Compound  System  Method  Remark  Result
vacant O site in amorphous Ga–Zn oxide (Ga:Zn = 1:1)  simulation cell of 162 atoms, sample ID 7  HSE06 + transition-state theory with r²SCAN prefactors  a learned potential made the glass; not checked against measurements  log10(D [cm²/s]) (q = +2, T = 100 °C) -24.2; log10(D [cm²/s]) (q = +2, T = 200 °C) -19.2; log10(D [cm²/s]) (q = +2, T = 300 °C) -16.0; log10(D [cm²/s]) (q = +2, T = 400 °C) -13.9
gaseous P(OEt)2  name: diethoxophosphorus  ωB97M-V//ωB97X-D3(BJ)  -  E(cation, optimized) − E(cation, neutral geometry) -1.14 eV; ΔE$_{relax}$ (anion, neutral geometry → anion geometry) -0.31 eV
dried amorphous SiO$_{2}$ surface with strained, exposed Si and a free OH density of 1.4 nm⁻²  Al atom (in C5H13AlO; bonded to 2 C and O, and to O of the surface) of reacted AlMe2(OiPr) (inserted into a surface Si-O bond), θ = 0.69 nm⁻²  HSE06 ΔSCF on r²SCAN+rVV10 geometries  not checked against measurements; one small patch, and a learned potential made the glass; the surface is metastable, as it has a lower form; other products may be lower  Al 2p3/2 BE shift from Al coordinated to O and 2 C in dimethylaluminum isopropoxide (DMAI) vapor -0.41 eV
gas-phase reaction Pt(CH2CHCH2)2 → Pt + CH2CHCH2CH2CHCH2  -  ωB97M(2)//PBE0-D3(BJ)  not checked against measurements; spin-orbit coupling is treated only roughly; a ground state's spin is unsure  ΔH_298K of reaction 386.4 kJ mol⁻¹